crystal	case	theory	remark	EB(Rh 3d5/2) (EF = 0, calibrated to one experimental line) [eV]	Rh 3d5/2 binding energy shift relative to the substrate peak [eV]	Rh 3d5/2 initial-state shift vs. the substrate line [eV]	final-state (screening) contribution to the Rh 3d5/2 binding energy shift from the substrate line [eV]
pristine Rh(111)	surface Rh atom (bonded to 9 Rh, and to In of the adsorbate; 0.1 Å below the adsorbate-free surface's top heavy atom; one of 3 alike) beside intact adsorbed InCl3, at a coverage of 1.01/nm²	r2SCAN ΔSCF on r2SCAN+rVV10 geometries	its lab check passed, but had no case like this; at best metastable, as a reacted form is lower	306.73	-0.49	-0.60	0.11